Calculated properties

- MgAlH5 (C222_1, orthorhombic): HSE calculated band gap 4.4 eV
- MgSn3Se4 (R-3m, rhombohedral): HSE calculated band gap 0.0 eV
- NaAg3F6 (Amm2, orthorhombic): HSE calculated band gap 0.5 eV
- GaCr3HfSe8 (R3m, rhombohedral): HSE calculated band gap 1.1 eV
- Cs3Ag2ScF9 (P-3m1, trigonal): r²SCAN calculated band gap 0.0 eV
- AgSnTeS4 (Imma, orthorhombic): HSE calculated band gap 0.0 eV
- C8H7F3O (P212121): HSE calculated band gap 5.2 eV
- NiMnV2O7 (C2, monoclinic): HSE calculated band gap 2.4 eV
- NiTiTaO6 (P4_2nm, tetragonal): HSE calculated band gap 2.1 eV
- Ra2Cu2AmNbO8 (P4/mmm, tetragonal): HSE calculated band gap 1.4 eV
- Sr3Ir3Ga8 (Immm, orthorhombic): r²SCAN calculated band gap 0.0 eV
- KAgCoBr4 (I-4, tetragonal): r2SCAN+U+rVV10 calculated band gap 2.4 eV
- La6Al2SiSe14 (P3, trigonal): HSE calculated band gap 2.4 eV
- Sr2Pd3InSn4 (P-4m2, tetragonal): r²SCAN calculated band gap 0.0 eV
- RbB5O6(OH)4·2H2O (Aea2, orthorhombic): HSE calculated band gap 7.5 eV
- RbHgAuS2 (P2/c): r2SCAN+rVV10 calculated band gap 1.8 eV
- Cu2US4 (Imma, orthorhombic): HSE calculated band gap 0.0 eV
- Fr2MgSe2 (Ibam): HSE calculated band gap 2.8 eV
- Am3CmV4O16 (C222): r²SCAN calculated band gap 0.6 eV
- U2Ta6O19 (Cmcm, orthorhombic): HSE calculated band gap 2.4 eV
- C23H38N2O (C2, monoclinic): HSE calculated band gap 5.7 eV
- RbCuHF6 (P1, triclinic): r²SCAN calculated band gap 1.3 eV
- MgAl10O16 (R3m): GW (G0W0@r2SCAN) calculated band gap 8.2 eV
- Ca2AlTiO5 (Cc, monoclinic): HSE calculated band gap 1.9 eV